Simulation summary

r²SCAN run on monoclinic Cu2Ir7Y2La [No. 12], Lu at the Y position (Lu_Y), 1 out of 6 finished: density of states within about 0.4 eV of the Fermi energy = 0.677 states/eV per atom
GGA-PBEsol run on In3P2Sb [P3m1], neutral P-on-Sb antisite (site 1 of 2), 48-atom cell finished: calculated E_LUMO − E_HOMO = 0.000 eV
PET-OMat-S (machine-learned potential) run on cubic BiInRb2I6 [No. 225] finished: heat of formation = -0.98 eV per atom
PBEsol+SOC run on L21 InCu2Dy finished: density of states within about 0.4 eV of the Fermi energy = 1.544 states/eV per atom, largest atomic spin magnetic moment = 4.614 Bohr magnetons, largest absolute orbital contribution to an atom's magnetic moment = 3.021 Bohr magnetons